{"compound": "Au2Hf", "space_group": "I4/mmm", "system": "compare: elements", "method": "RPBE", "volume in RPBE [Å³ per atom]": 19.19, "formation energy in RPBE [eV per atom]": -0.543, "largest moment on an atom in RPBE [μB]": 0.00}
{"compound": "Na2O3V", "space_group": "C2/m", "method": "r2SCAN+rVV10", "bulk modulus [GPa]": 107}
{"compound": "AsF64Si15(100) surface", "space_group": "P-43m", "method": "r2SCAN+rVV10", "surface energy [J/m2]": 0.08}
{"compound": "Al3TaZr4(210) surface", "space_group": "I4/mcm", "method": "DFT (r2SCAN)", "surface energy [J/m2]": 1.94}
{"compound": "Au11GeSr", "space_group": "C2/m", "method": "DFT (r2SCAN)", "formation energy [eV/atom]": -0.19}
{"compound": "Bi2ClLuO4", "space_group": "P4/mmm", "method": "hybrid DFT (HSE06)", "theoretical band gap [eV]": 2.48}
{"compound": "AlIn3Sr3", "space_group": "Imm2", "method": "r2SCAN+rVV10", "shear modulus [GPa]": 22, "Young's modulus [GPa]": 53}
{"compound": "B2GeMo5", "space_group": "I4/mcm", "method": "DFT (r2SCAN)", "shear modulus [GPa]": 135, "Young's modulus [GPa]": 347}
{"compound": "LiO6TaTe(10-11) surface", "space_group": "R3", "method": "r2SCAN+rVV10", "remark": "may be polar", "surface energy [J/m2]": 1.81}
{"compound": "Ni2RuSc8(201) surface", "space_group": "C2/m", "method": "DFT (r2SCAN)", "adsorption energy of whole CH4 in r2SCAN [eV]": -0.18}
{"compound": "TlDyS2", "space_group": "R-3m", "system": "interstitial H", "method": "the study of a defect in HSE06 (with r2SCAN+rVV10's lattice and size correction)", "remark": "4f levels left out", "defect's acceptor level by HSE06, above the valence-band top [eV]": 1.01, "defect's deepest level by HSE06, from the nearer band edge [eV]": 1.00, "interstitial hydrogen's donor level below the conduction-band bottom, by HSE06 [eV]": 1.00, "formation energy of interstitial H⁺ at the valence-band top, from H2 gas, by HSE06 [eV]": 0.97}
{"compound": "Sr3Ni6Sb4P2", "space_group": "Immm", "method": "DFT (r2SCAN)", "formation energy [eV/atom]": -0.67}
{"compound": "thallium gallium ditelluride(301) surface", "space_group": "I4/mcm", "method": "r2SCAN+rVV10", "surface energy [J/m2]": 0.38}
{"compound": "CaPbTe2", "space_group": "P4/mmm", "system": "neutral tellurium vacancy defect", "method": "r2SCAN+rVV10", "change of the net moment by a vacancy [μB]": 0.00}
{"compound": "BNNd", "space_group": "Cmcm", "method": "DFT (r2SCAN)", "shear modulus [GPa]": 98, "Young's modulus [GPa]": 243}
{"compound": "Al2N4SiZn(102) surface", "space_group": "I-42m", "method": "DFT (r2SCAN)", "surface energy [J/m2]": 2.47}
{"compound": "MgP4Si2Zn", "space_group": "I-4", "method": "r2SCAN+rVV10", "volume [Å³/atom]": 19.8}
{"compound": "B2Eu3O6", "space_group": "C2/c", "method": "DFT (r2SCAN)", "density [g/cm³]": 6.43, "energy above competing phases [meV/atom]": 4, "cohesive energy [eV/atom]": 6.32, "experiment": "B2Eu3O6 (rhombohedral, R-3c): density = 6.31 g/cm³ (single crystal)"}
{"compound": "AgGaTe3Zn", "space_group": "Cm", "method": "hybrid DFT (HSE06)", "theoretical band gap [eV]": 0.97}
{"compound": "RbNdS2", "space_group": "R-3m", "method": "DFT (r2SCAN)", "bulk modulus [GPa]": 43}
{"compound": "Bi8NiO28Si7", "space_group": "P1", "method": "DFT (r2SCAN)", "magnetic moment [μB/atom]": 0.00}
{"compound": "Co4GaSe8", "space_group": "F-43m", "method": "DFT (r2SCAN)", "magnetic moment [μB/atom]": 0.00}
{"compound": "AlP15Tb16", "space_group": "Im-3m", "method": "DFT (PBEsol)", "shear modulus [GPa]": 52, "Young's modulus [GPa]": 130}
{"compound": "Tm3Cu3Sb4", "space_group": "I-43d", "method": "G₀W₀@r2SCAN", "remark": "4f levels left out", "theoretical excess of the least direct gap over the band gap by G0W0, before the exciton [eV]": 0.04}